First-principles data

## substitutional In on an Hf site near the amorphous HfO$_2$/amorphous InGaZn$_4$O$_7$ interface, 0.7 Å into the amorphous HfO2 from interface 1, at a site bonded to 5 O
HSE06 results
remark: one site in one model; a metastable level; this method missed its lab check
ε(+1/0) − E$_{VBM}$, a-InGaZn$_4$O$_7$: 1.64 eV
thermodynamic transition level (+1/0), energy below the conduction band minimum of amorphous InGaZn$_4$O$_7$: 0.84 eV
ε(+1/0) − E$_{VBM}$, a-HfO$_2$: 1.36 eV
thermodynamic transition level (+1/0), energy below the conduction band minimum of amorphous HfO$_2$: 4.19 eV
ε(0/-1) − E$_{VBM}$, a-InGaZn$_4$O$_7$: 1.44 eV
thermodynamic transition level (0/-1), energy below the conduction band minimum of amorphous InGaZn$_4$O$_7$: 1.04 eV

## V_O–S complex near the a-Al$_2$O$_3$/a-InGaZn$_4$O$_7$ interface, 0.1 Å into the amorphous Al2O3 from interface 1
TASK results
remark: one site in one model; the glass itself may hold the carrier; the defect moves or rebonds away from this site; includes a wider rearrangement of the stack; its depth differs with its charge; the same calculation in HSE06 missed its lab check
ε(+2/0) − E$_{VBM}$, a-InGaZn$_4$O$_7$: 0.53 eV